Compound  Space group  System  Functional  Remark  Result
TiTaInC  #187  -  r²SCAN+SOC  -  density of states within about 0.2 eV of the Fermi level 0.329 states/eV per atom
CaY2InC  #123  -  OFR2  -  density of states within about 0.2 eV of the Fermi level 0.880 states/eV per atom
CoSn2  #225  under biaxial strain of +1% in the (001) plane, other dimensions fixed  DFT (PBEsol)  -  density of states within about 0.2 eV of the Fermi level 0.584 states/eV per atom; mean Fermi velocity 5.577 10⁵ m/s; energy relative to the unstrained cell 2.928 meV/atom; mean in-plane stress, positive in tension 2.394 GPa
VTiCN  #160  5 GPa  DFT (r2SCAN)  -  density of states within about 0.2 eV of the Fermi level 0.401 states/eV per atom; mean Fermi velocity 4.456 10⁵ m/s
CrGa2S4  #164  biaxial ε_∥ = -0.75%, (0001) plane  DFT (LDA)  -  density of states within about 0.2 eV of the Fermi level 0.611 states/eV per atom; spin polarisation near the Fermi level 46.98 %; largest spin moment on one atom 2.799 μB
SrCa4Mg  #123  -  WC  -  density of states within about 0.2 eV of the Fermi level 1.167 states/eV per atom
Sc3C2  #164  10 GPa  MS1  -  density of states within about 0.2 eV of the Fermi level 0.252 states/eV per atom
TiRhIrIn  F-43m  -  r²SCAN+rVV10  -  density of states within about 0.2 eV of the Fermi level 0.887 states/eV per atom; mean Fermi velocity 2.762 10⁵ m/s
PtAg3  Pm-3m  at 2 GPa  vdW-DF2  doubtful  density of states within about 0.2 eV of the Fermi level 0.273 states/eV per atom
La3Zn2Ga  #123  biaxial ε_∥ = +1.5%, (100) plane  DFT (r2SCAN)  -  density of states within about 0.2 eV of the Fermi level 1.022 states/eV per atom; energy relative to the unstrained cell 2.312 meV/atom; mean in-plane stress, positive in tension 0.982 GPa
ZrAuCu4  F-43m  -  DFT (PBEsol)  -  density of states within about 0.2 eV of the Fermi level 0.560 states/eV per atom
ScAgZnAl  #216  biaxial ε_∥ = +2%, (001) plane  r²SCAN+rVV10  doubtful: the average over energy may be far from the value at the Fermi level itself, and can even change the other way  density of states within about 0.2 eV of the Fermi level 0.294 states/eV per atom